Calculated properties

[HSE] CsTeSe3 (P21/c), (001) slab, 13.1 Å film: surface energy = 0.13 J/m²
[MACE-MPA-0 (machine-learned potential)] BaLa2Co (P-3m1), (11-20) surface, 8.1 Å film: surface energy = 0.57 J/m²
[r2SCAN+rVV10] FePd8 (I4/mmm), (110) slab, 11.6 Å film (remark: doubtful: it includes the strain energy of another functional's geometry): surface energy = 2.03 J/m²
[DFT-LDA] Ti3In (I4/mmm), (100) slab, 4.0 Å film (remark: doubtful: it includes the strain energy of another functional's geometry): surface energy = 1.89 J/m²
[WC] Ti2Mo2Ru (I4/mmm), (110) slab, 4.4 Å film (remark: doubtful: it includes the strain energy of another functional's geometry): surface energy = 2.83 J/m²
[MACE-MPA-0 (machine-learned potential)] V5Al (Cmmm), (100) surface, 4.3 Å film: surface energy = 2.30 J/m²
[GGA-PBEsol] V4InC2As (P-6m2), (11-20) surface, 6.0 Å film: surface energy = 2.55 J/m²
[r2SCAN+SOC] Cs2AgIrCl6 (Fm-3m), (110) surface, 14.2 Å film (remark: doubtful: it includes the strain energy of another functional's geometry): surface energy = 0.28 J/m²
[GGA-PBEsol] anti-rutile dititanium nitride, (001) slab, 4.5 Å film: surface energy = 2.91 J/m²
[AM05] CoGa2 (Fddd), (010) slab, 6.5 Å film (remark: doubtful: it includes the strain energy of another functional's geometry): surface energy = 1.58 J/m²
[HSE] Zr2Rh2In (P4/mbm), (100) slab, 11.2 Å film (remark: doubtful: it includes the strain energy of another functional's geometry): surface energy = 1.74 J/m²
[GGA-PBEsol] WMoGe4 (Cmmm), (010) slab, 16.4 Å film: surface energy = 1.79 J/m²
[SevenNet-0 (machine-learned potential)] Nb4MoGe3 (I4/mcm), (101) slab, 11.3 Å film: surface energy = 1.60 J/m²
[r²SCAN] Ti5Ir6Zn (Immm), (001) slab, 12.3 Å film: surface energy = 2.56 J/m²
[DFT-LDA] Ag2Zn2TeO6 (C2/m), (010) slab, 9.2 Å film (remark: doubtful: it includes the strain energy of another functional's geometry): surface energy = 0.79 J/m²
[EAM (force field)] PdCu2Al (F-43m), (110) slab, 8.3 Å film: surface energy = 1.36 J/m²
[HISS] Mg2Zn3S4Se (Imm2), (100) slab, 7.8 Å film (remark: doubtful: it includes the strain energy of another functional's geometry): surface energy = 0.52 J/m²
[HSE] AuCu2InSn4 (P-3m1), (10-10) slab, 11.3 Å film (remark: doubtful: it includes the strain energy of another functional's geometry): surface energy = 0.56 J/m²
[r²SCAN] Np2Ni2In (P4/mbm), (100) slab, 7.0 Å film (remark: not the ground state; doubtful: it includes the strain energy of another functional's geometry): surface energy = 1.40 J/m²
[HSE] SrTeO4 (P2/c), (010) surface, 18.1 Å film: surface energy = 0.40 J/m²
[r²SCAN] Rb2TcBr2I4 (C2/m), (001) surface, 6.3 Å film (remark: doubtful: a label or description may not fit the structure that was computed): surface energy = 0.08 J/m²
[AM05] MgLaAu2Zn2 (P-3m1), (10-10) slab, 15.5 Å film (remark: doubtful: it includes the strain energy of another functional's geometry): surface energy = 1.50 J/m²
[EAM (force field)] FePt4 (I4/m), (100) surface, 12.2 Å film: surface energy = 2.93 J/m²
[GAM] Ga2Ti2O7 (P21/c), (010) slab, 4.9 Å film (remark: doubtful: it includes the strain energy of another functional's geometry): surface energy = 0.51 J/m²
[PET-MAD-S 1.6 (machine-learned potential)] FrGaP (Immm), (100) slab, 7.7 Å film: surface energy = 0.68 J/m²
[MACE-MPA-0 (machine-learned potential)] ScRu3Sn2 (P-3m1), (10-10) slab, 11.7 Å film: surface energy = 1.89 J/m²
[HSE] InAlP2 (I-42d), (110) slab, 8.0 Å film: surface energy = 0.82 J/m²
[optB88-vdW] MnNi5 (P-62m), (10-10) slab, 7.4 Å film (remark: doubtful: it includes the strain energy of another functional's geometry): surface energy = 2.91 J/m²
[r2SCAN+D3(BJ)] KCO2H (Cmcm), (010) slab, 10.2 Å film: surface energy = 0.41 J/m²
[r²SCAN] IrPd3 (I4/mmm), (100) surface, 3.9 Å film: surface energy = 1.92 J/m²
[GGA-PBEsol] Cu2GeO3 (Cc), (010) surface, 10.6 Å film: surface energy = 0.57 J/m²
[PET-OMat-S (machine-learned potential)] Sc2SeS (R3m), (11-20) slab, 7.3 Å film: surface energy = 0.99 J/m²